At the HSE06 on r2SCAN geometries level, an H that isn't a hydroxyl's at an O vacancy holding one H (charge 0; with one electron trapped on metals) in amorphous In-Ga-Zn oxide (In:Ga:Zn = 1:1:2) (remark: not checked against measurements; a learned potential made the glass; such forms are almost never the stable ones; some sites may ionize in a larger cell; some sites have a separate and much higher structure than the next lower charge's) shows an isotropic part of the hydrogen-1 hyperfine tensor averaged over 22 sites of 38 MHz, a minimum isotropic ¹H hyperfine coupling constant over 22 sites of 3.0 MHz, a highest isotropic hyperfine constant a_iso of ¹H across 22 sites of 209 MHz, a standard deviation (1σ) of the ¹H isotropic hyperfine coupling constant over 22 sites of 50 MHz, a ¹H Fermi-contact hyperfine coupling, mean of the 4 sites with 1 bonded Ga and 1 bonded Zn of 27 MHz and a ¹H Fermi-contact hyperfine coupling, mean of the 3 sites with 1 bonded In and 1 bonded Zn of 53 MHz.

According to r²SCAN, an H atom (neighbours In at 1.79 Å (which has 4 O), Zn at 2.12 Å (4 O); nearest O at 2.37 and 2.58 Å) at an O vacancy with one H 2.7 Å away (charge 0; as H on metal; the missing O was bonded to 1 In, 1 Ga and 2 Zn; the metals nearest to the vacant site are Ga at 1.7 Å, In at 2.0 Å, Zn at 2.8 Å, Zn at 3.0 Å and Zn at 3.0 Å) in amorphous In-Ga-Zn oxide (In:Ga:Zn = 3:1:2) (remark: not checked against measurements; a learned potential made the glass; it may ionize in a larger cell; this form is never the stable one in HSE06) has a ¹H isotropic hyperfine parameter a of 112 MHz, a weakest principal hyperfine coupling to the hydrogen-1 nucleus of 111 MHz, an A_mid(¹H) (hyperfine principal value of intermediate magnitude) of 112 MHz and a largest-magnitude principal value of the ¹H hyperfine tensor of 113 MHz.

According to HSE06 on r2SCAN geometries, an H atom (neighbours Zn at 1.68 Å (which has 3 O), In at 1.98 Å (6 O); nearest O at 2.41 and 2.74 Å) at an O vacancy with one H 4.1 Å away (charge 0; as H on metal; the missing O was bonded to 2 In, 1 Ga and 1 Zn; the metals nearest to the vacant site are In at 1.9 Å, In at 2.1 Å, Zn at 2.2 Å, Ga at 3.3 Å and Ga at 3.4 Å) in InGaZnO₄ in the amorphous phase (remark: not checked against measurements; a learned potential made the glass; it may ionize in a larger cell; this form is never the stable one in HSE06) has a ¹H isotropic hyperfine parameter a of 10.7 MHz, a weakest principal hyperfine coupling to the hydrogen-1 nucleus of 10.1 MHz, an A_mid(¹H) (hyperfine principal value of intermediate magnitude) of 10.2 MHz and a largest-magnitude principal value of the ¹H hyperfine tensor of 11.9 MHz.